Calculations on LiNbF3 (P63/mmc) with PET-OMat-S (machine-learned potential) yield a bulk modulus of 44 GPa.

As measured, Sn (I41/amd) has a bulk modulus of 58.2 GPa (cast). With PBEsol, we obtain for hcp Sn (remark: doubtful: the differences between the cells may be largely numerical noise or rounding) a bulk modulus of 57 GPa.

With GFN1-xTB (tight binding), we obtain for SiGe (R-3m, no. 166) a bulk modulus of 76 GPa.

Calculations on L12 MnPt3 (Pm-3m) with AM05 yield a bulk modulus of 255 GPa.

Experiment gives MgO (Fm-3m) a bulk modulus of 162.2 GPa (periclase). With PBEsol, we obtain for MgO (Fm-3m, no. 225) a bulk modulus of 161 GPa.

Experimentally, Cd0.5Mn0.5Te (alloy, zincblende, F-43m) has a bulk modulus of 40 GPa (ultrasonic). With LDA, we obtain for MnCdTe2 (R3m, no. 160) (remark: not the ground state) a bulk modulus of 46 GPa.

Calculations on Ni5PtGe2Si4 (Pm, no. 6) with MACE-MPA-0 (machine-learned potential) yield a bulk modulus of 163 GPa.

Calculations on Ge3Hf3N8 (Imm2, no. 44) with PET-MAD-S 1.6 (machine-learned potential) yield a bulk modulus of 182 GPa.

Calculations on NbTa (Cmmm, no. 65) with PBEsol yield a bulk modulus of 194 GPa.

With MACE-MPA-0 (machine-learned potential), we obtain for Ni2PdMn (R3m, no. 160) (remark: not the ground state) a bulk modulus of 136 GPa.

Calculations on Ti4GaC2Bi (P-6m2, no. 187) with PET-OMat-S (machine-learned potential) yield a bulk modulus of 117 GPa.

In experiments on Pd (Fm-3m), the bulk modulus is 190 GPa (298 K). Calculations on Pd (Fm-3m, no. 225) with r2SCAN yield a bulk modulus of 186 GPa.

Calculations on GaAlAsBi (Pmm2, no. 25) with PBE yield a bulk modulus of 48 GPa.

Calculations on Tl2BC2 (I4/mmm, no. 139) with PBEsol yield a bulk modulus of 82 GPa.

With PET-OMat-S (machine-learned potential), we obtain for PtAg3 (Pm-3m, no. 221) (in the unit cell of Ag3In) a bulk modulus of 59 GPa.

Calculations on CsMnH3 (Pm-3m) with PBEsol yield a bulk modulus of 41 GPa.